Simulation summary

Q: What does optB88-vdW//rev-vdW-DF2 give for SiH₃SiH₂ on Si-terminated tetragonal WSi₂(112) with 8.0 preadsorbed Cl atoms per nm² (lateral cell area: 1.24 nm²) (remark: the same calculation in rev-vdW-DF2 missed its lab check on clean surfaces; the surface itself rearranges; the layer rearranges into a higher form than its reference, and a lower one may exist; the layer has a lower arrangement that the search missed; may include a further rebuilding of the surface)?
A: The energy of formation from SiH₄(g) and H₂(g) is 0.17 eV and the change in adsorption energy relative to the clean surface (positive = weaker binding) is 1.15 eV.

Q: What does HSE06 ΔSCF on r2SCAN geometries give for a Ga atom (neighbours O at 1.82, 1.83, 1.90 and 1.97 Å; nearest metal Ga at 2.82 Å; 1.86 Å from the defect) at an O vacancy (charge +2; the missing O was bonded to 1 In and 2 Ga; nearest metals Ga at 1.9 Å, Ga at 2.1 Å, In at 2.1 Å, In at 3.3 Å and Ga at 3.5 Å) in amorphous InGaZnO_x (In/Ga/Zn molar ratio 3/2/1) (remark: not checked against measurements; a learned potential made the glass; includes a lasting rearrangement of the glass; without the cell's charged background, about 0.2 eV higher per unit of positive charge)?
A: The Ga 2p BE shift vs. mean Ga BE of the defect-free film is 0.78 eV.

Task: estimate the hybrid DFT (HSE06) result for S on N's site next to Zn on Al's site in wurtzite AlN (space group P63mc) (charge +1, spin 1/2, about Cs symmetry, nucleus: Al with 4 N at 1.87 to 1.91 Å, 1.91 Å from the atom with the most spin, mean of 2 alike) (remark: the isotropic part lacks core polarization).
Answer: smallest-magnitude principal value of the ²⁷Al hyperfine tensor -22.4 MHz, intermediate-magnitude principal value of the ²⁷Al hyperfine tensor -25.5 MHz and largest-magnitude principal component of A(²⁷Al) -26.3 MHz

Q: What does HSE06 on r2SCAN geometries give for interstitially incorporated W in amorphous Al₃O₃N (for q = 0, averaged over cells with only the lowest-energy site of each counted) (remark: not checked against measurements; a learned potential made the glass)?
A: The insertion energy relative to an isolated W atom is -1.94 eV.